DFT results

| crystal | space group | system | method | result |
|---|---|---|---|---|
| TaNiGe2 | P4/mmm | - | r²SCAN | ρ_calc 10.99 g/cc; avg. NN distance rNN 2.615 Å; unit-cell edge length a 3.094 Å; lattice parameter c 6.077 Å; Ge-site bond length averaged over the 4 nearest neighbours 2.562 Å |
| rhombohedral NaO₃At | R3c | - | HSE | ρ_calc 6.119 g/cc; avg. NN distance rNN 2.037 Å; unit-cell edge length a 5.779 Å; lattice parameter c 15.81 Å; average nearest-neighbor distance around Na (CN = 12) 3.012 Å |
| tetragonal LuMo₂Si₂ | I4/mmm | - | GGA-PBEsol | ρ_calc 8.391 g/cc; avg. NN distance rNN 2.537 Å; unit-cell edge length a 3.893 Å; lattice parameter c 11.05 Å; Mo-site bond length averaged over the 8 nearest neighbours 2.635 Å |
| cubic Mn₂CoGe | F4̄3m | -0.75% [001] uniaxial strain | r²SCAN | ρ_calc 7.612 g/cc; avg. NN distance rNN 2.577 Å; min. Mn–1NN distance 2.577 Å; longest Mn–neighbour distance in the first coordination sphere 2.577 Å; mean lateral strain ε_lat 0.364 % |
| tetragonal Li₄OI₂ | I4/mmm | - | r²SCAN | ρ_calc 3.712 g/cc; avg. NN distance rNN 2.211 Å; unit-cell edge length a 4.082 Å; lattice parameter c 15.98 Å; I-site bond length averaged over the 9 nearest neighbours 3.093 Å |
| orthorhombic TiVNb₂O₈ | Immm | - | r²SCAN | ρ_calc 5.145 g/cc; avg. NN distance rNN 1.983 Å; unit-cell edge length a 6.052 Å; b-axis lattice constant 6.587 Å; lattice parameter c 6.682 Å; average nearest-neighbor distance around V (CN = 6) 2.029 Å |
| orthorhombic CdMg₄Se₄Te | Imm2 | - | r²SCAN | ρ_calc 3.865 g/cc; avg. NN distance rNN 2.611 Å; unit-cell edge length a 4.315 Å; b-axis lattice constant 4.315 Å; lattice parameter c 30.14 Å; Mg-site bond length averaged over the 4 nearest neighbours 2.610 Å |
| orthorhombic GaAlB₂Sb₄ | Amm2 | - | r²SCAN | ρ_calc 5.359 g/cc; avg. NN distance rNN 2.425 Å; unit-cell edge length a 4.004 Å; b-axis lattice constant 8.006 Å; lattice parameter c 11.70 Å; Sb-site bond length averaged over the 4 nearest neighbours 2.484 Å |